DFT results

| compound | system | method | remark | result |
|---|---|---|---|---|
| a-InGaZnO₄ cooled at a rate of 270 × 10¹² K/s | O atom (bonded to 1 Ga and 2 Zn; 2.79 Å from the defect) at an O vacancy holding one H (charge +1; as H on metal; the missing O was bonded to 1 In, 1 Ga and 2 Zn; nearest metals Ga at 1.9 Å, In at 2.2 Å, Zn at 2.3 Å, Zn at 2.5 Å and Zn at 3.6 Å) | LAK on r2SCAN geometries | such values missed their lab check; a learned potential made the glass; includes a lasting rearrangement of the glass; the sign means little, as η is near 1 | ¹⁷O QCC (C_Q) -4.76 MHz |
| amorphous phase of In-Ga-Zn-O with 3:1:1 cation stoichiometry | O atom (bonded to 3 In; to 4 In without the defect; 1.91 Å from the defect) at interstitial H (charge -1; as a hydroxyl; nearest metals In at 2.5 Å, Zn at 2.7 Å, In at 2.7 Å, In at 2.8 Å and Zn at 3.1 Å) | r²SCAN | such values missed their lab check; a learned potential made the glass; it may ionize in a larger cell; metals trap two of the electrons, and in HSE06 such forms are almost never as stable as charge +1 | ¹⁷O QCC (C_Q) 3.88 MHz; quadrupolar asymmetry parameter ηQ 0.46 |